Simulation summary

## KB₃S₅ (P1), +2.4% uniaxial strain along [010], other dimensions held
HSE06 results
mean nearest-neighbour distance: 1.987 Å
minimum first-shell distance around B: 1.767 Å
maximum distance from B to its first-shell neighbors: 1.974 Å